IrNiO4, (010) slab, ~12 Å slab cut parallel to {110} of the tetragonal parent structure, with S occupying the outermost O sites
functional: HSE06
remark: doubtful
work function: 5.5 eV

iron disilicide (FeSi2), (110) slab, thickness ≈ 8 Å, Co substituted for the outermost Fe
functional: LDA
work function: 4.9 eV

(100) tetragonal La2NTe surface in P4/nmm, film thickness 9.4 Å
functional: r2SCAN+D3(BJ)
work function: 2.4 eV

Ni5Ge, (100) slab, thickness ≈ 11 Å, Pd substituted for the outermost Ni
functional: r2SCAN
remark: doubtful
work function: 4.6 eV